- α-quartz SiO2 (P3221), C on O's site next to interstitial F, charge 0, spin 1/2, about C1 symmetry, nucleus: O with 2 Si at 1.61 Å, 2.86 Å from the atom with the most spin: r²SCAN on HSE06 geometries (remark: in a test radical the isotropic part was over 25% off the all-electron value) isotropic ¹⁷O HFCC -3.96 MHz, oxygen-17 anisotropic hyperfine constant b, defined by A∥ = a + 2b -3.67 MHz